DFT results

SrCd2Sb2 [P-3m1] / r²SCAN+rVV10 / rms displacement along one axis at 0 K (Sr): 0.047 Å / rms displacement along one axis at 0 K (Cd): 0.046 Å / rms displacement along one axis at 0 K (Sb): 0.041 Å